Fe on Zn's site in zinc-blende ZnS (F-43m) was studied in DFT-r2SCAN, where its QTAIM charge of the Fe atom with the defect in the +1 charge state equals 1.29 e, its QTAIM charge of the Fe atom with the defect in the 0 charge state equals 1.09 e and its QTAIM charge of the Fe atom with the defect in the -1 charge state equals 0.74 e.